DFT results

When the gas-phase dissociative ionization e⁻ + SiH3(OMe) → SiH3 + OCH3⁺ (rearranged) + 2 e⁻ is calculated with B2GP-PLYP-D3(BJ)//ωB97X-D3(BJ) (remark: not checked against measurements), the thermochemical threshold at 0 K is 11.87 eV.
We ran ωB97M-V//ωB97X-D3(BJ) on F⁻ formation from gaseous RuF4 by electron-induced ion-pair dissociation, leaving RuF3⁺ (remark: not checked against measurements; a ground state's spin is unsure) and found that its thermochemical threshold at 0 K is 10.66 eV.
We ran PBE0-D3(BJ)//ωB97X-D3(BJ) on the gas-phase dissociative electron attachment e⁻ + GaFBr2 → GaFBr⁻ + Br (remark: not checked against measurements) and found that its thermochemical threshold at 0 K is 0.54 eV.
We ran ωB97M-V//ωB97X-D3(BJ) on electron-attachment-induced H2O loss from gas-phase GeCl2(OH2) giving GeCl2⁻ (remark: not checked against measurements) and found that its thermochemical threshold at 0 K is -0.87 eV.
When the gas-phase dissociative ionization e⁻ + HfEtCl → HfEt⁺ (rearranged) + Cl + 2 e⁻ is calculated with CCSD(T)//ωB97X-D3(BJ) (remark: not checked against measurements; the spin-orbit correction may lower a closed shell slightly too much), the thermochemical threshold at 0 K is 11.68 eV.
When the gas-phase dissociative ionization e⁻ + GaMe3(CO) → GaMe3 + CO⁺ + 2 e⁻ is calculated with B2GP-PLYP-D3(BJ)//ωB97X-D3(BJ) (remark: not checked against measurements), the thermochemical threshold at 0 K is 14.22 eV.
We ran CCSD(T)//ωB97X-D3(BJ) on the gas-phase dissociative electron attachment e⁻ + Zr(MeCp) → Zr + MeCp⁻ (remark: not checked against measurements; a ground state's spin is unsure; an atom's spin-orbit lowering may be too small) and found that its thermochemical threshold at 0 K is 2.32 eV.
When the gas-phase reaction e + Mo(CO)5(N2) → N2⁺ + Mo(CO)5 + 2e is calculated with r2SCAN-D4//ωB97X-D3(BJ) (remark: not checked against measurements), the thermochemical threshold at 0 K is 16.48 eV.